Computed values

W3Ge2Si4 (C2/m), (010) surface, 4.6 Å film | RPBE (remark: doubtful: it includes the strain energy of another functional's geometry) | γ_surf: 1.8 J m⁻²
CdZnO₂ (P3m1), (112̄0) facet, 8.4 Å film | DFT (LDA) (remark: doubtful: it includes the strain energy of another functional's geometry) | γ_surf: 0.9 J m⁻²
Mg₃Zn₂O₅ (C2/m), (100) facet, 12.9 Å film | PBE+U (remark: doubtful: it includes the strain energy of another functional's geometry) | γ_surf: 2.5 J m⁻²
rock-salt indium phosphide (Fm3̄m), (110) facet, 7.7 Å film | DFT-PBEsol | γ_surf: 0.7 J m⁻²; vs measured: InP (F-43m): surface energy = 0.86 J/m² ((110) face, fracture surface energy)
ZnSnN2 (R3m), (11-20) surface, 3.4 Å film | DFT-PBE | γ_surf: 0.9 J m⁻²
Nb₂Mo₃ (I4/mmm), (110) facet, 4.5 Å film | rev-vdW-DF2 (remark: doubtful: it includes the strain energy of another functional's geometry) | γ_surf: 2.9 J m⁻²
rutile GeO2 (P42/mnm), (100) surface, 17.7 Å film | DFT (r2SCAN) | γ_surf: 1.2 J m⁻²
CuPt-ordered Ga₂PAs (R3m), (112̄0) facet, 4.0 Å film | PBE+D3(BJ) (remark: doubtful: it includes the strain energy of another functional's geometry) | γ_surf: 0.7 J m⁻²